| Formula | Symmetry | Case | Functional | Remark | Result |
|---|---|---|---|---|---|
| bare (0001) face of ruthenium | - | HfCl4 adsorbed on a full inhibitor layer of butanoic acid (bound by nPrCOOH → C4H7O2* + ½ H2; 6.3 per nm²), 1.57 nm² slab cell, gas phase at 10 Pa | transition-state theory on r2SCAN+rVV10 | not checked against measurements; with estimated vibrations | log10(θ) at adsorption-desorption equilibrium for the intact molecule, 250 °C, reactions ignored -10.1 |
| H-covered 4H-SiC(0001) with bilayer steps, apart from the reacting sites | - | reaction NH2* → NH* + H* (decomposition of an adsorbed fragment; the group's H moves to a surface C atom that is two bonds from its site) at two neighbouring atoms of a step's edge (C-NH2 and bare C), 2.62 nm² surface cell | transition-state theory on r2SCAN+rVV10 | this method missed its lab check on barriers; the reference surface relaxed to a lower form | base-10 logarithm of the barrier-crossing rate constant in s⁻¹ at 1100 °C 9.0; base-10 logarithm of the barrier-crossing rate constant in s⁻¹ at 1350 °C 9.6; base-10 logarithm of the barrier-crossing rate constant in s⁻¹ at 1600 °C 10.1 |
| B-decorated Σ9 (221)[1-10] symmetric tilt grain boundary in fcc Ir | - | interstitial segregant, 4.51 atoms/nm² of boundary | r2SCAN + Landauer transport | this method missed its lab check on pure metals' clean boundaries; may not be converged | added area-specific resistance vs. the undoped boundary 0.035 fΩ m²; specific resistance 0.669 fΩ m²; mean reflection coefficient for electrons 56.7 %; area-normalised Landauer conductance, G/A 0.8469 ×10¹⁵ S/m² |
| an extra H atom in amorphous TaN | - | in one cell, at the most stable site, with nearby atoms Ta 1.90, Ta 1.94, Ta 1.98 Å away | r2SCAN | a learned potential made the glass | lowest of the three normal-mode frequencies of hydrogen in a rigid host 824 1/cm; second-highest of the three vibrational frequencies of H in the frozen host 1206 1/cm; highest of the three local vibrational mode (LVM) frequencies of H in the frozen host 1666 1/cm |
| gas-phase reaction TiMe → Ti + Me | - | - | a collision-limit estimate on ωB97M-V//PBE0-D3(BJ) | not checked against measurements; a ground state's spin is unsure | log10(k∞,max/s⁻¹) at 200 °C -7.1; log10(k∞,max/s⁻¹) at 300 °C -3.1; log10(k∞,max/s⁻¹) at 400 °C -0.3 |
| bare W(110) | - | tetrakis(dimethylamido)hafnium adsorbed on a full inhibitor layer of hexanethiol (bound by HexSH → C6H13S* + ½ H2; 6.1 per nm²), 1.48 nm² cell | rev-vdW-DF2//r2SCAN+rVV10 | not checked against measurements | ΔE<sub>ads</sub> for the molecularly adsorbed state (negative = stable) -0.33 eV |
| reaction Si(OH)<sub>2</sub>(NH<sub>2</sub>)<sub>2</sub> + H<sub>2</sub>O → NH<sub>3</sub> + Si(OH)<sub>3</sub>(NH<sub>2</sub>) in aqueous solution | - | 1 M undissociated species in pure water, implicit solvent only | PBE0-D3(BJ)/SMD//B3LYP-D4 | checked against only a few measurements | reaction free energy at 25 °C -45.5 kJ/mol |
| Si-N bond scission by aqueous H<sub>3</sub>PO<sub>4</sub> in Si(NH<sub>2</sub>)<sub>2</sub>F-NHSiH<sub>3</sub> (a model cluster for Si3N4) | - | microsolvated by 4 extra waters, 1 mol/L etchant, associative route | r2SCAN-D4/SMD//B3LYP-D4 | this method missed its lab check | Gibbs free energy of the third intermediate (adduct) relative to the separated reactants at 25 °C -62.5 kJ/mol; relative Gibbs energy of intermediate 4 (adduct, 25 °C, separated reactants taken as zero) -68.0 kJ/mol; ΔG‡ of TS5 measured from the separated reactants (2 H transfers, 25 °C) -65.5 kJ/mol; relative Gibbs energy of intermediate 5 (adduct, 25 °C, separated reactants = 0) -94.6 kJ/mol; relative free energy of TS6 (Si-N scission, 25 °C, isolated reactants = 0) -61.4 kJ/mol; product-complex free energy at 25 °C, referenced to the free reactants -104.7 kJ/mol |
| WC | P-6m2 | free-standing 0.51 nm thick (10-10) film, 4 atomic layers, unlike faces with the top one C-terminated | r2SCAN | magnetic here, unlike the bulk, perhaps spuriously | relaxed interlayer distance between layers 1 and 2 from the top 0.622 Å; relaxed interlayer distance between layers 2 and 3 from the top 1.766 Å; relaxed interlayer distance between layers 3 and 4 from the top 0.699 Å |
| amorphous Si2N2O with 1.7 NH2, 3.4 OH and 3.4 NH per nm² | - | etch step (*NH)2(*O)Si(OH) + HF(g) → (*NH)(*O)SiF(OH) + *NH2 (HF breaking the Si-N back bond, with a neighbouring group of the surface as the proton's relay), at the Si that starts bonded to O at 1.62, O at 1.66, N at 1.70 and N at 1.73 Å, whose 1.70 Å bond breaks, 1.18 nm² cell | r2SCAN+rVV10 | its edge-sharing tetrahedra may be unusually reactive; one patch of a glass that a learned potential made; one site of one small amorphous model; the surface is metastable, as it has a lower form | Δμ<sub>z</sub> per cell (surface with adsorbed products − initial surface, z pointing out of the surface) -0.07 e Å |
| elementary step CH<sub>3</sub>CHCO* + * → CH<sub>2</sub>CHCO* + H* on Co(0001) | - | - | rev-vdW-DF2 | not checked against measurements | reaction energy with each species adsorbed separately -0.35 eV |
| amorphous In-Ga-Zn oxide (In:Ga:Zn = 1:1:2) | - | O atom (bonded to 2 Ga and 1 Zn; 2.99 Å from the defect) at an O vacancy holding one H (charge +1; as H on metal; the missing O was bonded to 2 Ga and 1 Zn; nearest metals Ga at 1.8 Å, Ga at 2.1 Å, Ga at 3.2 Å, Zn at 3.4 Å and Zn at 3.4 Å) | LAK on r2SCAN geometries | such values missed their lab check; a learned potential made the glass; includes a lasting rearrangement of the glass | C_Q (e²qQ/h) of ¹⁷O 4.68 MHz |
| clean RuAl(110) | - | surface Al atom (bonded to 6 Ru and 4 Al, and to Cl of the adsorbate; level with the adsorbate-free surface's top heavy atom) beside reacted SiH3Cl (split into SiH (on Ru), 2 × H (on Ru) and Cl (on Al and Ru)), adsorbed at an areal density of 1.00/nm² | r2SCAN+rVV10 | other products may be lower | min. Al-Ru bond distance 2.54 Å; largest bonded Al–Ru distance 2.66 Å; smallest bond length d(Al–Al) 2.91 Å; maximum Al–Al bond length 3.00 Å; Al(surface)-Cl(adsorbate) bond distance 2.43 Å |
| monoclinic zirconia | - | rhodium atom occupying a zirconium lattice site (RhZr), total magnetic moment 2 μB for q = +1 and 1 μB for q = 0 | HISS | such values missed their lab check | reorganisation energy λ for q = +1, starting at the q = 0 equilibrium geometry 0.90 eV; Huang–Rhys factor in charge state +1, starting from the geometry of charge state 0 21; effective harmonic phonon energy of the q = +1 potential energy curve in the +1/0 configuration coordinate diagram 35 meV; reorganisation energy λ for q = 0, starting at the q = +1 equilibrium geometry 1.02 eV; Huang–Rhys factor in charge state 0, starting from the geometry of charge state +1 24; effective harmonic phonon energy of the q = 0 potential energy curve in the +1/0 configuration coordinate diagram 37 meV |
| B<sub>4</sub>C (boron carbide) | Cm, #8 | hydrogen atom occupying a carbon lattice site (HC), Wyckoff 2a site with 4 B neighbours, mean distance 1.56 Å, chemical potentials set to the elemental phases | HSE06 | not checked against measurements | defect formation energy at mid-gap 1.84 eV; q minimizing the formation energy E<sub>f</sub>(q) at E<sub>F</sub> = E<sub>g</sub>/2 above the VBM -1 e; defect formation energy of the +1 charge state for E<sub>F</sub> at the valence band edge 2.45 eV; defect formation energy of the 0 charge state for E<sub>F</sub> at the valence band edge 2.81 eV; defect formation energy of the -1 charge state for E<sub>F</sub> at the valence band edge 3.73 eV |
| La3 Sn7 | Cmmm, #65 | r²SCAN meta-GGA geometry, axes labelled b, c, a from longest to shortest | LAK + Boltzmann transport with a constant mean free path | the same calculation in r2SCAN missed its lab check | 295 K ordinary Hall coeff. (low field, B along a, − for electrons, + for holes) 3.05 ×10⁻¹⁰ m³/C; ordinary R<sub>H</sub> (B ∥ b, B → 0, 295 K) -7.16 ×10⁻¹⁰ m³/C; low-field ordinary Hall coefficient R<sub>H</sub> at 295 K for B ∥ c 8.90 ×10⁻¹⁰ m³/C; direction-averaged ordinary low-field Hall coefficient R<sub>H</sub> at 295 K (negative for electrons) 1.60 ×10⁻¹⁰ m³/C |
| oxygen vacancy in W(110)/amorphous HfO<sub>2</sub>/W(110) capacitor stack | - | amorphous HfO<sub>2</sub> region, 7.4 Å away from the last atomic plane of the electrode at interface 1, bonded to 3×Hf, 8.8×10¹³ cm⁻² | LAK | one site in one model; only metastable here; includes a wider rearrangement of the stack; a lone defect's would differ; not checked against measurements | formation energy at the Fermi energy of the electrode, using the O<sub>2</sub> molecule as the chemical potential reference 5.91 eV; energy to transfer this site's O into an inner interstitial site of the electrode (negative if energetically favourable) 6.57 eV; segregation energy of this site's O to the nearer interface (negative = segregation favored) 1.61 eV |
| InGaZnO<sub>4</sub> (IGZO) | P2/m, #10 | vacant gallium site (VGa), ordered cation arrangement, net magnetization 1 μB (q = 0), 0 μB (q = -1) | HSE06 | one charge is never the lowest (negative U); the same atoms are lower as another defect | mass-weighted atomic displacement between the relaxed 0 and -1 charge states 4.27 amu^½ Å; largest atomic displacement between the 0 and -1 charge states 0.34 Å |
| aluminum- and antimony-doped TiO<sub>2</sub> anatase (2 Al and 2 Sb in place of titanium in 8 formula units) | - | lowest-energy configuration found, zero stress | PBEsol | the same calculation in r2SCAN+rVV10 missed its lab check; these methods wrongly put other TiO2 phases below rutile | energy relative to rutile 81.6 meV per formula unit |
| missing O atom near the interface of a HfSiO<sub>4</sub> film on Si(001) | - | depth 0.4 Å in a-HfSiO<sub>4</sub> from interface 1, top Si(001) face/HfSiO<sub>4</sub>, site bound to 1 Si and 1 Hf | r2SCAN | one site in one model; one charge is only metastable; a lower structure may be missing; the same calculation in HSE06 missed its lab check | defect level (+2/0) above E<sub>V</sub> of silicon -0.31 eV |
| TiC (titanium carbide) | Fm-3m, #225 | (100) cleavage, titanium and carbon in the top layer of each fracture surface, split between planes spaced 2.16 Å apart | r2SCAN | not checked against measurements | relaxed W<sub>sep</sub> (1×1 cell, total for the two surfaces) 3.56 J m-2; unrelaxed work of separation (both surfaces combined) 3.83 J m-2; maximum traction under rigid separation 31.6 GPa; critical opening δ<sub>c</sub> at peak cohesive stress 0.45 Å; ideal work of separation per severed bond (no relaxation) 1.12 eV |
| Mo(110) surface, no adsorbates or surface termination groups | - | reaction MoCl4* → MoCl3* + Cl* (further dissociation; following MoCl5 → MoCl4* + Cl*; the grafted Mo is bonded to four Mo of the surface), 1.12 nm² surface cell | r2SCAN+rVV10 | not checked against measurements; other bonds change too | reverse activation energy 0.73 eV |
| AlH(CH<sub>3</sub>)F(ads) → Al(CH<sub>3</sub>)F(ads) + H(ads) on IrAl(110) with mixed Al/Ir termination | - | - | harmonic transition-state theory on rev-vdW-DF2 | this method missed its lab check on barriers; a bond is so stretched that an adsorbate may be little more than its pieces; no saddle was found on the path | log10 of the rate constant of the forward reaction in s⁻¹ at 200 °C 11.6; log10 of the rate constant of the forward reaction in s⁻¹ at 300 °C 12.0; log10 of the rate constant of the forward reaction in s⁻¹ at 400 °C 12.3 |
| TaN (tantalum nitride) | P-62m, #189 | O at a vacancy trap on the Ta sublattice, most stable of the nonequivalent Ta vacancy sites, O with 3 Ta and 6 N neighbors | r2SCAN+rVV10 on rescaled r2SCAN geometries | not checked against measurements | interstitial O–vacancy binding energy without zero-point correction (positive = attractive) 0.23 eV; zero-point-corrected vacancy binding energy E<sub>bind</sub> of interstitial O (ZPE from r2SCAN, positive when binding is favorable) 0.24 eV |
| freestanding (001)-oriented film of θ-phase Al<sub>2</sub>O<sub>3</sub> (C2/m, 6 cation layers thick) | - | indexed on a 11.8 × 2.9 × 5.6 Å cell, 2×1 cell, with 1 × (O replaced by 2 Cl) on each face per 34 Å² cell | r2SCAN+rVV10 | not checked against measurements | interlayer spacing between cation layers 1 and 2 (numbered from the surface, averaged over both faces) 2.802 Å; interlayer spacing between cation layers 2 and 3 (numbered from the surface, averaged over both faces) 2.851 Å; interlayer spacing between cation layers 3 and 4 (numbered from the surface, averaged over both faces) 2.603 Å |
| YAl3N4 | Cm | Cr on Y's site, an ordered alloy | HSE06 | - | shortest Cr–N bond length, q = +2 1.76 Å; Cr off-site displacement, q = +2 0.04 Å; shortest Cr–N bond length, q = +1 1.81 Å; Cr off-site displacement, q = +1 0.02 Å; shortest Cr–N bond length, q = 0 1.92 Å; Cr off-site displacement, q = 0 0.03 Å |
| amorphous oxide of In and Ga in the atomic ratio 1:2 | - | In atom (neighbours O at 2.07, 2.08, 2.12, 2.14 and 2.39 Å; nearest metal Ga at 3.14 Å; 5.3 Å from the defect) at an O vacancy (charge +1; the missing O was bonded to 1 In and 2 Ga; nearest metals Ga at 1.7 Å, In at 1.9 Å, Ga at 2.3 Å, In at 2.7 Å and Ga at 3.5 Å) | LAK on r2SCAN geometries | not checked against measurements; a learned potential made the glass; the isotropic part lacks core polarization; this form is never the stable one in HSE06 | ¹¹⁵In isotropic hyperfine coupling constant 50.5 MHz; smallest-magnitude principal value of the ¹¹⁵In hyperfine tensor 49.3 MHz; principal ¹¹⁵In hyperfine coupling constant of intermediate magnitude 49.6 MHz; ¹¹⁵In HFCC (largest-magnitude principal component) 52.7 MHz |
| CH<sub>3</sub>OH adsorbate on NiSi<sub>2</sub>(111), Si-terminated | - | - | rev-vdW-DF2 | - | ΔE<sub>ZPE</sub>,ads 0.05 eV; q<sub>Bader</sub>(ads) -0.05 e; ΔΦ (after minus before adsorption) at one adsorbate per 1.15 nm² -0.88 eV; highest harmonic wavenumber of the adsorbate 3392 1/cm |
| aqueous half-reaction [Pt(OH)2(H2O)4]²⁺ + 2 H⁺ + 2 e⁻ ⇌ [Pt(H2O)4]²⁺ + 2 H2O | - | - | LC-ωPBE-D3(BJ)/SMD//B3LYP-D4 with no outer waters | the same calculation in ωB97M-V/SMD missed its lab check; the method's mean absolute error on like measurements is 0.44 V | standard-state reduction potential referenced to SHE 1.25 V |
| hydroxylated anatase TiO<sub>2</sub>(001), with 4.7 terminal OH per nm², after replacing 3.1 OH per nm² by Cl | - | 1.28 nm² surface cell | r2SCAN+rVV10 | from a provisional projection | avg. ICOHP (Ti–O back bonds, intact), before modification, surface Ti binding 1 added Cl -4.64 eV; ICOHP_avg,after of retained Ti–O back bonds for surface Ti coordinated by 1 added Cl -4.75 eV |
| reaction Ti(C6H6)2(g) + 1/2 [AlCl3]2(g) + 3/2 H2(g) → TiAl(s) + 2 C6H6(g) + 3 HCl(g) | - | - | rev-vdW-DF2 | this method missed its lab check, putting depositions too far uphill | reaction energy (electronic) 2.92 eV; Gibbs free energy change at 200 °C for gaseous reactants and products each at 1 bar 1.56 eV; Gibbs free energy change at 300 °C for gaseous reactants and products each at 1 bar 1.27 eV; Gibbs free energy change at 400 °C for gaseous reactants and products each at 1 bar 0.99 eV |
| Cd1 Zr1 | P4/nmm, #129 | r²SCAN geometry | HSE06 + Boltzmann transport with a constant relaxation time | the same calculation in r2SCAN missed its lab check on Hall coefficients for a constant mean free path; a component's sign depends on the scattering that is assumed | 295 K ordinary Hall coeff. (low field, B along a, − for electrons, + for holes) 7.05 ×10⁻¹⁰ m³/C; low-field ordinary Hall coefficient R<sub>H</sub> at 295 K for B ∥ c -0.100 ×10⁻¹⁰ m³/C; direction-averaged ordinary low-field Hall coefficient R<sub>H</sub> at 295 K (negative for electrons) 4.66 ×10⁻¹⁰ m³/C |